First-principles data

We ran r²SCAN+rVV10 on a surface Ru atom (bonded to 6 Al and 4 Ru, and to C and Si of the adsorbate; 0.3 Å above the adsorbate-free surface's top heavy atom) beside reacted SiMe3F (split into C2H6FSi (on Ru) and CH3 (on Ru)) on bare RuAl (110) substrate (surface coverage 1.00 nm⁻²) (remark: other products may be lower) and found that its shortest bond length Ru-Al is 2.59 Å, its longest bond length Ru-Al is 2.83 Å, its shortest bond length Ru-Ru is 2.85 Å, its longest bond length Ru-Ru is 3.20 Å, its bond length Ru-C (to the adsorbate) is 2.22 Å and its bond length Ru-Si (to the adsorbate) is 2.42 Å.